Simulation summary

V_O+2F near the interface of a-HfO2 on a-SiO2 (model 2), 1.0 Å into the amorphous HfO2 from interface 1 | r²SCAN (remark: one site in one model; a lower structure may be missing; not checked against measurements) | binding energy (positive if bound) relative to 2 separate atoms of interstitial F 6.0 Å into the amorphous HfO2 (Fermi level at the VBM of amorphous HfO2): 2.72 eV | binding energy (positive if bound) relative to 2 separate atoms of interstitial F 6.0 Å into the amorphous HfO2 (Fermi level at mid-gap of amorphous HfO2): 2.72 eV